Computed values

crystal & system & functional & computed band gap [eV] \\
\hline
hexagonal molybdenum disilicide & +1.2% biaxial strain in the (10-10) plane & HSE06 & 0.55 \\